Simulation summary

With r2SCAN + one-dimensional multiphonon theory with HSE06 coupling, we obtain for a Li dopant on a Ga site (LiGa) in β-gallium sesquioxide [C2/m] (4-fold O-coordinated Ga site, mean distance 1.84 Å, total magnetic moment 3 μB for q = +1 and 2 μB for q = 0, metastable configuration for q = 0) (remark: the spin is unsure; the host also self-traps holes; from an extrapolated curve; such values missed their lab check badly, and real capture can be far faster) a hole-capture cross section of the 0 charge state at room temperature, direct multiphonon process of 4.4e-17 cm². Calculations on an O vacancy defect (VO) in monoclinic hafnium(IV) oxide (O site, CN = 3 (Hf), d_avg = 2.08 Å, M = 0 μB (q = +2), 1 μB (q = +1)) with HISS + one-dimensional multiphonon theory with HSE06 coupling (remark: other routes probably dominate; such values missed their lab check badly, and real capture can be far faster) yield an electron-capture cross section of the +2 charge state at room temperature, direct multiphonon process of 1.1e-16 cm². With DD-r2SCAN + one-dimensional multiphonon theory with HSE06 coupling, we obtain for a Si dopant on a N site (SiN) in gallium mononitride (GaN) (total spin moment of 0 μB in the +5 charge state and 1 μB in the +4 charge state) (remark: it has rearranged away from the named sites; one charge is never the lowest (negative U); the same atoms are lower as another defect; an unsure charge correction; the carrier changes its orbital on the way; from an extrapolated curve; other routes probably dominate; such values missed their lab check badly, and real capture can be far faster) an electron-capture cross section of the +5 charge state at room temperature, direct multiphonon process of 1.3e-23 cm². With r2SCAN + one-dimensional multiphonon theory with HSE06 coupling, we obtain for a monovacancy (VSi) in elemental silicon (Si) (total spin moment of 1 μB in the -1 charge state and 0 μB in the -2 charge state) (remark: the spin is unsure; a lower electronic state was found; one vibration describes it poorly; such values missed their lab check badly, and real capture can be far faster) an electron-capture cross section of the -1 charge state at room temperature, direct multiphonon process of 9.1e-19 cm². With HSE06 + one-dimensional multiphonon theory, we obtain for Pd on Si's site in α-quartz SiO2 [P3221] (net spin 1 μB at charge +1 and 2 μB at charge 0) (remark: the spin is unsure; a lower state was found; such values missed their lab check badly, and real capture can be far faster) a hole-capture cross section of the 0 charge state at room temperature, direct multiphonon process of 1.3e-15 cm², a hole-capture cross section of the 0 charge state at 150 K, direct multiphonon process of 1.9e-15 cm², a hole-capture cross section of the 0 charge state at 450 K, direct multiphonon process of 9.7e-16 cm², a direct multiphonon hole capture coefficient at room temperature for the defect in charge state 0 of 7.3e-09 cm³/s and a thermal activation energy of σp near 300 K, hole capture by the defect in charge state 0 of -0.02 eV. Calculations on a Co dopant on a Zr site (CoZr) in m-zirconium(IV) oxide (total spin moment of 5 μB in the 0 charge state and 4 μB in the -1 charge state) with HISS + one-dimensional multiphonon theory with HSE06 coupling (remark: the host also self-traps holes; near or past the s-wave limit, so it only shows fast capture; such values missed their lab check badly, and real capture can be far faster) yield a hole-capture cross section of the -1 charge state at room temperature, direct multiphonon process of 7.8e-13 cm². With DD-r2SCAN + one-dimensional multiphonon theory with HSE06 coupling, we obtain for Au in an interstitial position (Au_{i}) in β-trisilicon tetranitride [P63/m] (total spin moment of 0 μB in the +1 charge state and 1 μB in the 0 charge state) (remark: from an extrapolated curve; other routes probably dominate; such values missed their lab check badly, and real capture can be far faster) an electron-capture cross section of the +1 charge state at room temperature, direct multiphonon process of 4.3e-22 cm². Calculations on Mo in an interstitial position (Mo_{i}) in 4H-carborundum (total spin moment of 2 μB in the +2 charge state and 1 μB in the +1 charge state) with r2SCAN + one-dimensional multiphonon theory with HSE06 coupling (remark: the spin is unsure; from an extrapolated curve; such values missed their lab check badly, and real capture can be far faster) yield a hole-capture cross section of the +1 charge state at room temperature, direct multiphonon process of 7.8e-19 cm². Calculations on an Ir dopant on an Al site (IrAl) in α-aluminum(III) oxide [R-3c] (total spin moment of 2 μB in the +2 charge state and 1 μB in the +1 charge state) with DD-r2SCAN + one-dimensional multiphonon theory with HSE06 coupling (remark: from an extrapolated curve; such values missed their lab check badly, and real capture can be far faster) yield a hole-capture cross section of the +1 charge state at room temperature, direct multiphonon process of 1.3e-20 cm². Calculations on a W dopant on an In site (WIn) in indium gallium zinc oxide (InGaZnO4) [P2/m] (cation-ordered structure, In site coordinated by 6 O, average distance 2.19 Å, total magnetic moment 1 μB for q = +2 and 2 μB for q = +1) with HSE06 + one-dimensional multiphonon theory (remark: other routes probably dominate; such values missed their lab check badly, and real capture can be far faster) yield an electron-capture cross section of the +2 charge state at room temperature, direct multiphonon process of 1.2e-15 cm², an electron-capture cross section of the +2 charge state at 150 K, direct multiphonon process of 1.1e-15 cm², an electron-capture cross section of the +2 charge state at 450 K, direct multiphonon process of 1.3e-15 cm², a direct multiphonon rate coefficient for electron capture at room temperature into the defect with initial charge q = +2 of 2.7e-08 cm³/s and an activation energy of the electron capture cross-section near 300 K, charge state +2 of 0.01 eV.